First-principles data

## amorphous Sb46Se54
r2SCAN with HSE06's shift results
remark: a learned potential made the glass
n at 1550 nm: 3.748

## a-Hf-La-Si-O (cation ratio Hf:La:Si = 56:37:7)
r2SCAN+rVV10 results
remark: a learned potential made the glass; this method failed its lab check; its conductivities tend to be low
Allen–Feldman thermal conductivity κ_AF at T = 100 K: 0.393 W/(m K)
Allen–Feldman thermal conductivity κ_AF at T = 150 K: 0.525 W/(m K)
Allen–Feldman thermal conductivity κ_AF at T = 200 K: 0.620 W/(m K)
Allen–Feldman thermal conductivity κ_AF at T = 250 K: 0.686 W/(m K)
Allen–Feldman thermal conductivity κ_AF at T = 400 K: 0.787 W/(m K)
Allen–Feldman thermal conductivity κ_AF at T = 500 K: 0.817 W/(m K)